According to r2SCAN, LaPtAuIn (F-43m, No. 216) has a gold 5d occupation number per atom of 9.6, a centre of gravity of the occupied Au 5d states with respect to the Fermi energy of -4.77 eV, an indium 5s occupation number per atom of 1.3, a centre of gravity of the occupied In 5s states with respect to the Fermi energy of -5.51 eV, an indium 5p occupation number per atom of 2.0 and a centre of gravity of the occupied In 5p states with respect to the Fermi energy of -3.10 eV.
At the r2SCAN+rVV10 level, Tl3AsSe3 (R3m, No. 160) shows a thallium 6s occupation number per atom of 1.8, a band center ε_6s − E_VBM of occupied Tl states of -4.63 eV, a thallium 6p occupation number per atom of 1.1, an arsenic 4s occupation number per atom of 1.7, a band center ε_4s − E_VBM of occupied As states of -10.67 eV and an arsenic 4p occupation number per atom of 2.9.
According to r2SCAN, LaRhPt (Imma, No. 74) has a platinum 5d occupation number per atom of 8.9 and a centre of gravity of the occupied Pt 5d states with respect to the Fermi energy of -3.67 eV.
At the r2SCAN level, La3GaSn6 (Cmmm, No. 65) shows a gallium 4p occupation number per atom of 1.7, a centre of gravity of the occupied Ga 4p states with respect to the Fermi energy of -2.73 eV, a tin 5s occupation number per atom of 1.4, a centre of gravity of the occupied Sn 5s states with respect to the Fermi energy of -6.97 eV, a tin 5p occupation number per atom of 2.5 and a centre of gravity of the occupied Sn 5p states with respect to the Fermi energy of -2.19 eV.
At the r2SCAN level, Tl2AlF5 (Cmcm) shows a fluorine 2p occupation number per atom of 5.7 and a band center ε_2p − E_VBM of occupied F states of -2.92 eV.
At the r2SCAN level, SrAu (Cmcm, No. 63) shows a gold 5d occupation number per atom of 9.9 and a centre of gravity of the occupied Au 5d states with respect to the Fermi energy of -4.71 eV.
According to r2SCAN+rVV10, C20H26MnN4O12S2 (P-1) has a carbon 2p occupation number per atom of 2.6, a band center ε_2p − E_VBM of occupied C states of -6.12 eV, an oxygen 2p occupation number per atom of 5.0, a band center ε_2p − E_VBM of occupied O states of -4.67 eV, a sulfur 3p occupation number per atom of 1.2 and a band center ε_3p − E_VBM of occupied S states of -7.59 eV.
According to r2SCAN, Sc3Rh2PdGa3 (P-62m, No. 189) has a gallium 4s occupation number per atom of 1.2, a centre of gravity of the occupied Ga 4s states with respect to the Fermi energy of -6.66 eV, a gallium 4p occupation number per atom of 2.3 and a centre of gravity of the occupied Ga 4p states with respect to the Fermi energy of -2.81 eV.